Computed values

Within DFT-PBE, Mo1 O6 W1 [P2₁/m, no. 11] (remark: doubtful: it includes the strain energy of another functional's geometry) is found to have an E_form of -1.98 eV atom⁻¹.